Calculated properties

1. bare monoclinic HfO2(-111), surface Hf atom (bonded to 6 O, and to F of the adsorbate; 0.9 Å below the adsorbate-free surface's top heavy atom; one of 2 alike) beside reacted hexafluorobutadiene (split into C4F5 (on Hf and O) and F (on Hf)), coverage 0.76 per nm²: r2SCAN+rVV10 (remark: other products may be lower) minimum Hf–O bond length 2.10 angstrom, max. Hf-O bond distance 2.34 angstrom, distance from surface Hf to the bonded F atom of the adsorbate 1.93 angstrom
2. monoclinic zirconia in P2$_1$/c, $\mathrm{F_{O}}$ defect, charge 0, spin 1/2, on the O site with 3 Zr at a mean 2.09 Å, about C1 symmetry, nucleus: Zr with 7 O at 2.07 to 2.29 Å, 3.32 Å from the atom with the most spin: PBEsol on HSE06 geometries (remark: hardly checked against measurements for such a metal; much of the isotropic part may be the PAW potential's error; the isotropic part is numerically unsure by about 3 MHz; the orbital term is left out, and may be large; the isotropic part lacks core polarization) ⁹¹Zr isotropic hyperfine coupling constant 10.9 MHz